DFT (LDA) gives AgCuZnSiS4 (I-4) a harmonic mean of the directional hole effective masses of 0.439 m0.
DFT-r2SCAN gives Sr<sub>2</sub>Lu<sub>2</sub>Cu<sub>2</sub>SeS<sub>5</sub> (Cm) a harmonic mean of the directional hole effective masses of 0.625 m0, an ω<sub>max</sub>(Γ) of the simulation cell of 303.8 1/cm and an E<sub>mix</sub> (ref. SrLuCuSe<sub>3</sub> and SrLuCuS<sub>3</sub>, both Cmcm) of -1.947 meV per atom.
DFT-r2SCAN gives CsKAuSb (Ama2) (remark: doubtful) a harmonic mean of the directional hole effective masses of 1.325 m0.
DFT-r2SCAN gives Rb<sub>3</sub>Br<sub>2</sub>Cl (Cmcm) a harmonic mean of the directional hole effective masses of 1.820 m0.
DFT-r2SCAN predicts that Pb<sub>2</sub>CdSnS<sub>4</sub> (R3m) has a harmonic mean of the directional hole effective masses of 0.307 m0.
BLYP predicts that Ca<sub>4</sub>PTe<sub>2</sub>Cl (I4/mmm) (remark: doubtful) has a harmonic mean of the directional hole effective masses of 0.848 m0.
HLE17 predicts that SrInP (P3m1) has a harmonic mean of the directional hole effective masses of 0.321 m0.
LDA+U predicts that LiFeO<sub>3</sub> (R-3) has a harmonic mean of the directional hole effective masses of 2.588 m0 and a largest single-site spin moment (m<sub>max</sub>) of 2.669 μ_B.
optB88-vdW gives GeSi<sub>4</sub>C<sub>4</sub>Sn (I-4) (remark: doubtful) a harmonic mean of the directional hole effective masses of 0.671 m0.
TASK predicts that CsClF<sub>6</sub> (R-3) (remark: doubtful) has a harmonic mean of the directional hole effective masses of 5.902 m0.
mBJ gives MgHg<sub>2</sub>ZnTe<sub>4</sub> (P-4m2) a harmonic mean of the directional hole effective masses of 0.251 m0.
DFT-r2SCAN gives Fr<sub>2</sub>Na<sub>3</sub>Cl<sub>5</sub> (C2/m) (remark: doubtful) a harmonic mean of the directional hole effective masses of 3.837 m0.
DFT-PBEsol gives Y<sub>2</sub>ScInN<sub>4</sub> (P4mm) a harmonic mean of the directional hole effective masses of 0.368 m0, a G<sub>VRH</sub> of 106.8 GPa, a Hill-averaged Young's modulus of 266.5 GPa, an elastic stiffness c11 of 336.2 GPa and an elastic stiffness c12 of 76.05 GPa.
DFT-r2SCAN predicts that HfSnS<sub>4</sub> (C2/c) has a harmonic mean of the directional hole effective masses of 0.801 m0.
HSE12s gives Ca3MoO6 (R-3) (remark: doubtful) a harmonic mean of the directional hole effective masses of 3.688 m0.
DFT-HSE06 predicts that SrSnSO<sub>6</sub> (P312) (remark: doubtful) has a harmonic mean of the directional hole effective masses of 4.929 m0.
rVV10 predicts that CsTaOBrF<sub>3</sub> (P1) (remark: doubtful) has a harmonic mean of the directional hole effective masses of 6.415 m0.
MS-PBEl predicts that AlGeO<sub>3</sub> (P-31m) has a harmonic mean of the directional hole effective masses of 0.673 m0.
SCAN+rVV10 gives Pb<sub>5</sub>SnTe<sub>6</sub> (C2/m) a harmonic mean of the directional hole effective masses of 0.086 m0.
LAK gives YSc<sub>2</sub>InN<sub>4</sub> (Pmmm) (remark: doubtful) a harmonic mean of the directional hole effective masses of 0.585 m0.
DFT-PBEsol predicts that K<sub>2</sub>CuBi (Cmcm) has a harmonic mean of the directional hole effective masses of 1.210 m0, a G<sub>VRH</sub> of 7.86 GPa, a Hill-averaged Young's modulus of 20.50 GPa, a Poisson's ratio (Hill) of 0.303 and a longitudinal wave velocity of the polycrystalline aggregate of 2.515 km/s.
DFT-r2SCAN predicts that BaCaBiPO<sub>6</sub> (R3) has a harmonic mean of the directional hole effective masses of 1.652 m0.
DFT-r2SCAN predicts that Ga<sub>2</sub>AlPSb<sub>2</sub> (I-4m2) has a harmonic mean of the directional hole effective masses of 0.151 m0.
DFT-HSE06 gives BaSe3 (Cmcm) a harmonic mean of the directional hole effective masses of 0.640 m0.